First-principles data

crystal, symmetry, case, theory, calculated E_gap [eV]
Pt2CuIn4, R-3m, "(11-20) surface, 10.7 Å film", HSE06 hybrid DFT, 0.00
TaPd3, Pmmn, -, HSE06 hybrid DFT, 0.00
Ca4Mg, P-421c, "(001) surface, 11.5 Å film", DFT (PBEsol), 0.00
IrGeSe, P2_1, -, HSE12s, 1.32
Mg2CuAl, P6_3/mmc, "(0001) surface, 12.6 Å film", DFT (PBEsol), 0.00
Bi3AsTe3, P2_1/m, "(010) surface, 6.5 Å film", DFT-LDA, 0.00
SrMgPt2Si2, P-3m1, -, TM, 0.00
CeRuAsO, P4/nmm, -, PBEsol+SOC, 0.00
Ag5In2Sn2, P-1, "(010) surface, 10.1 Å film", HISS, 0.00
YAg2Al, Fm-3m, "(110) surface, 11.9 Å film", HSE06 hybrid DFT, 0.00
Y2RuFe3, P6_3/mmc, "(10-10) surface, 8.7 Å film", HSE06 hybrid DFT, 0.00
SrY2F8, C2, "(001) surface, 15.4 Å film", r2SCAN meta-GGA, 7.33
LaZnAs2, P4/nmm, -, HSE06 hybrid DFT, 0.00
Zr5TaRu8Ga2, P2/m, -, MGGAC, 0.00
Hf2IrSi2, P4/mbm, "(100) surface, 12.4 Å film", DFT (PBEsol), 0.00
VPd5, Cmmm, "(010) surface, 5.7 Å film", HSE06 hybrid DFT, 0.00